Calculated properties

Task: estimate the r2SCAN+rVV10 result for a (221) slab of Ag₃CdIn₄ (No. 1).
Answer: surface energy per unit area 0.75 J m⁻²

Task: estimate the PBEsol result for a (001) slab of Mg₆Pd₃Sn (No. 123).
Answer: surface energy per unit area 0.63 J m⁻²